Calculated properties

Sn$_3$S (#25) by r2SCAN+rVV10 → states at the Fermi level 0.34 per eV per atom
AgAu$_8$Ga$_2$ (#12) by r²SCAN → states at the Fermi level per eV per atom of its element (Ag 4d) 0.038, states at the Fermi level per eV per atom of its element (Au 5d) 0.072, states at the Fermi level per eV per atom of its element (Ga 4s) 0.098, states at the Fermi level per eV per atom of its element (Ga 4p) 0.34